First-principles data

Formula, Space group, Method, Remark, Mixing energy relative to Nb₃WS₈ and Nb₃SnS₈ in the R3m structure [meV/atom]
Nb₆SnWS₁₆, Pm, MS-PBEl, doubtful: it includes the strain energy of another functional's geometry, 38.19